Calculated properties

ZrPd5Ag2 (I4/mmm); MACE-MPA-0 (machine-learned potential); formation energy -0.44 eV per atom
La₃Si₂ (P4/mbm); N12; formation energy -0.75 eV per atom
MgZrPd₂ (P6₃/mmc); HSE06 hybrid DFT; formation energy -0.77 eV per atom
NiS₂F₂ (C2/m); r²SCAN+rVV10; formation energy -1.08 eV per atom
Zr₃Pd₂Si₄ (C2/m); GGA-PBEsol; formation energy -0.92 eV per atom
Sc₃Fe₂Ru₆Ni (R3̄m); GGA-PBEsol; formation energy -0.16 eV per atom
Mn₄FePtNi₄ (P4/m); GGA-PBEsol; formation energy 0.01 eV per atom
ordered In₀.₂₅Ga₀.₇₅N (R3m); DFT-LDA (remark: doubtful: it includes the strain energy of another functional's geometry); formation energy -0.73 eV per atom
Na3NbSe2Te2 (Fmm2); optB88-vdW (remark: doubtful: it includes the strain energy of another functional's geometry); formation energy -0.85 eV per atom
Mn₃Fe₂Co₂ (Cm); GGA-PBEsol; formation energy 0.10 eV per atom
MnCo (R3̄m); RPA@PBEsol (remark: not the ground state; doubtful: it includes the strain energy of another functional's geometry); formation energy 0.16 eV per atom
CaNi₃Si₂ (P6/mmm); OFR2 (remark: doubtful: it includes the strain energy of another functional's geometry); formation energy -0.59 eV per atom
BiTaS₄ (C2/m); HSE06+D3(BJ) (remark: doubtful: it includes the strain energy of another functional's geometry); formation energy -0.75 eV per atom
ZrSeTe (P63mc); rev-vdW-DF2; formation energy -1.12 eV per atom
Mn₂Mo (C2/m); SevenNet-l3i5 (machine-learned potential); formation energy 0.05 eV per atom
CuAlS₂ (copper aluminum disulfide) (R3m); HSE06 hybrid DFT; formation energy -0.86 eV per atom